Task: estimate the DFT-r2SCAN result for SrRh4B in P6/mmm.
Answer: C_abs/V of a small sphere in water (400–700 nm) 15 μm²/μm³ and C_abs/V of a small sphere in water (700–1350 nm) 4.5 μm²/μm³

Q: What does DFT-r2SCAN give for tetragonal La5Al2Sb in No. 140?
A: The distance between nearest aluminum atoms is 2.78 Å, the La–Al nearest-neighbor distance is 3.25 Å and the La–Sb nearest-neighbor distance is 3.45 Å.

Q: What does r2SCAN+rVV10 give for monoclinic Tl3Sm2BiSe6 in No. 12?
A: The Sm–Se nearest-neighbor distance is 2.92 Å, the Bi–Se nearest-neighbor distance is 2.95 Å and the Tl–Se nearest-neighbor distance is 3.27 Å.

Task: estimate the DFT-r2SCAN result for orthorhombic Y3GeSe2 in No. 71.
Answer: interband ε2 averaged over 800–2500 nm 2.0

Task: estimate the DFT-r2SCAN result for monoclinic Zr3Pd4P4 in No. 6.
Answer: formation energy from the elements -1.1 eV atom⁻¹

Task: estimate the DFT-r2SCAN result for monoclinic Ni7Sn8 in No. 10.
Answer: Ni 3d partial density of states at the Fermi level per eV per Ni atom 0.37, Sn 5s partial density of states at the Fermi level per eV per Sn atom 0.046 and Sn 5p partial density of states at the Fermi level per eV per Sn atom 0.25

Q: What does r2SCAN+U shifted to the HSE06 gap give for KNi2(SeO4)2(OH)·H2O in Cm?
A: The threshold energy for direct absorption of 1 per micrometer is 5.21 eV, the theoretical absorption onset energy minus bandgap is 0.52 eV, the threshold energy for direct absorption of 10 per micrometer is 6.19 eV, the direct contribution to the absorption coefficient at 589 nm is 0.00 per μm and the maximum theoretical PV efficiency for a 0.5-micrometer-thick absorber (direct absorption only) is 0.0 %.

Q: What does DFT-r2SCAN give for rhombohedral Sr4Zn3 in No. 166?
A: The average QTAIM charge of Sr is 1.17 e and the average QTAIM charge of Zn is -1.56 e.